Within LAK on r2SCAN geometries, an In atom (neighbours O at 2.05, 2.06, 2.13, 2.18 and 2.30 Å; nearest metal Zn at 3.12 Å; 4.36 Å from the defect) at interstitial H (charge 0; as H on metal; nearest metals Zn at 1.8 Å, Zn at 1.9 Å, Ga at 2.5 Å, Zn at 2.8 Å and Ga at 3.2 Å) in amorphous InGaZnO4 quenched at 3 K/ps (remark: a learned potential made the glass; the structure isn't a minimum in HSE06; the isotropic part lacks core polarization; this form is never the stable one in HSE06) is found to have an isotropic ¹¹⁵In HFCC of -66.5 MHz, a ¹¹⁵In HFCC (smallest-magnitude principal component) of -60.6 MHz, a principal value of A(¹¹⁵In) with the second-largest magnitude of -68.9 MHz and a largest-magnitude principal value of the ¹¹⁵In hyperfine tensor of -70.2 MHz.